formula & symmetry & case & theory & remark & net magnetic moment [μB/atom] \\
\hline
FeCoSi & P3m1 & ε$_{biax}$ = +2% in the (11-20) plane, all other strains zero & MGGAC & - & 1.01 \\
Sr$_{2}$Rh$_{2}$Ru & Immm & - & r2SCAN & - & 0.34 \\
Mg2RuFeO6 & R3 & R3 order with 23% unlike pairs & MGGAC & doubtful & 0.80 \\
Pt$_{10}$FeNi & P2/m & - & PBEsol & not the ground state & 0.40 \\